1. CsFr$_2$H$_3$ in I4/mmm: LDA+SOC average volume per atom 29.2 A^3/atom
2. Ca$_5$SrSe$_6$ in C2/m: PBEsol θ$_D$ from the mean sound velocity 319.9 K
3. HgSrF$_4$ in P4/mmm, on the lattice of CaHgF4: PBEsol calculated minimum direct energy gap 2.488 eV
4. Ca3S2Se in Immm: PET-OMAD-S (machine-learned potential) VRH shear modulus G 37.63 GPa, Hill-averaged Young's modulus 92.21 GPa, VRH Poisson's ratio 0.225, v$_L$ (polycrystal) 5.821 km s⁻¹, transverse acoustic velocity v$_T$ in polycrystalline form 3.467 km s⁻¹, θ$_D$ from the mean sound velocity 400.2 K
5. NbMo$_2$Si$_2$ in P4/mbm: r²SCAN crystal density 7.662 g/cc, average nearest-neighbour interatomic distance 2.556 Å, unit-cell parameter a 6.735 Å, c-axis lattice parameter 3.258 Å, average distance from the Mo site to its 6 nearest neighbors 2.563 Å
6. NiSrSi$_2$ in R$\bar{3}$m: PBEsol ρ × λ (directional average) 16.64 10⁻¹⁶ Ω m², ab-plane ρ × λ 14.30 10⁻¹⁶ Ω m², ρλ along the c-axis 24.74 10⁻¹⁶ Ω m², VRH Poisson's ratio 0.251, v$_L$ (polycrystal) 5.865 km s⁻¹, transverse acoustic velocity v$_T$ in polycrystalline form 3.380 km s⁻¹
7. FeCoScGe$_2$ in I$\bar{4}$m2: MACE-MPA-0 (machine-learned potential) stiffness matrix element C44 57.09 GPa, VRH Poisson's ratio 0.332, v$_L$ (polycrystal) 5.284 km s⁻¹, transverse acoustic velocity v$_T$ in polycrystalline form 2.649 km s⁻¹, θ$_D$ from the mean sound velocity 359.7 K
8. Ge$_3$S$_2$BrCl in Cm: LDA (remark: without LO-TO splitting) highest-frequency Γ mode without LO–TO splitting 270 1/cm
9. Bi$_2$Cs$_2$O$_5$ in P1, -2.25% uniaxial strain along [100]: MACE-MPA-0+D3(BJ) (machine-learned potential) strain energy per atom 2.131 meV/atom, uniaxial stress (tension positive) -1.333 GPa
10. In$_7$NAs$_6$ in R3: PBEsol VRH shear modulus G 27.40 GPa, Hill-averaged Young's modulus 71.69 GPa, stiffness matrix element C11 104.8 GPa, stiffness matrix element C12 43.87 GPa, stiffness matrix element C13 37.50 GPa, stiffness matrix element C33 113.1 GPa
11. AlBP$_2$ in P$\bar{4}$m2, -1% uniaxial strain along [110]: PBEsol on HSE06 bands + spin-orbit coupling (remark: doubtful) μ$_e$ along the stress axis at room temperature 353.5 cm2/V·s, average hole mobility perpendicular to the stress at room temperature 581.9 cm2/V·s
12. TaBa$_2$KO$_5$ in Immm: HLE16 (remark: doubtful) m$_h$* (harmonic average over directions) 4.868 m0
13. InFeB2O6 in R-3, +2% uniaxial strain along [11-20], other dimensions held: HSE06 (remark: not the ground state) largest on-site spin moment 4.250 μ_B, strain energy per atom 4.360 meV/atom, uniaxial stress (tension positive) 7.053 GPa
14. BeMgSi$_2$As$_4$ in I$\bar{4}$: PBEsol (remark: doubtful) average high-frequency dielectric constant 11.01, mean long-wavelength refractive index 3.319
15. Mo$_2$AlKO$_8$ in P$\bar{3}$m1: r²SCAN average volume per atom 15.6 A^3/atom
16. OsCsF$_6$ in R$\bar{3}$, +3% uniaxial strain along [1-100], other dimensions held: r²SCAN+D3(BJ)-ATM largest on-site spin moment 1.675 μ_B, strain energy per atom 1.442 meV/atom, uniaxial stress (tension positive) 0.819 GPa